Calculated properties

- Mg1 Ni1 Si2 (Cmcm): r²SCAN theoretical band gap 0.00 eV
- Ba6Sr8Ca (R-3): r²SCAN electrons per atom (filled shells, Ba 5p) 6.0, band centre from the valence band top (filled shells, Ba 5p) -14.73 eV